Task: estimate the BEEF-vdW result for Sr2TiO3F2 (P4/nmm).
Answer: reciprocal of the direction-averaged inverse hole effective mass 1.534 mₑ

Q: What does PBEsol give for a film with its surfaces parallel to the (0001) planes of AsTe$_{2}$ (about 11 Å thick)?
A: The work function is 5.1 eV.

Task: estimate the optPBE-vdW result for scandium dioxide (ScO$_{2}$) (C2/m).
Answer: V/N 11 A^3/atom

Q: What does HSE06 give for the (100) face of Y$_{3}$Co (Pnma) (6.9 Å film)?
A: The computed energy gap is 0.0 eV.
When bulk Y3Co (Pnma) is measured, the band gap is 0 eV (a metal, no gap).

Q: What does r2SCAN give for a neutral W vacancy in WMo7 (P4/mmm) (32-atom cell, W-rich) (remark: doubtful)?
A: The defect formation enthalpy ΔH$_{f}$ is 3.1 eV.

Q: What does MACE-MPA-0 (machine-learned potential) give for the (100) face of LaBiO$_{3}$ (Pnma) (6.5 Å film)?
A: The surface energy is 0.6 J m⁻².

Task: estimate the r2SCAN result for the (110) face of HfIrCuAl (F$\bar{4}$3m) (6.6 Å film).
Answer: work function 4.2 eV

Q: What does LAK give for Pb substituting for Pd in PdNiGe (P4/nmm) (1 in 8)?
A: The mean density of states in a window of roughly ±0.4 eV centred on E$_{F}$ is 0.389 states/eV per atom.